{"compound": "CrYTlBr6", "space_group": "C2", "method": "r²SCAN+U+rVV10", "electron effective mass m_e* at 7° to [101] [m_0]": 2.3, "m_e* along b [m_0]": 9.9, "electron effective mass m_e* at 5° to [10−1] [m_0]": 29}